[DFT (r2SCAN)] copper on the Si sublattice at the Σ11 (113)[1-10] symmetric tilt grain boundary in fluorite CoSi2, 2.13 solute atoms per nm²: closest Cu-Si approach = 2.24 Å, closest Cu-Co approach = 2.33 Å, normal expansion relative to the clean grain boundary = -0.03 Å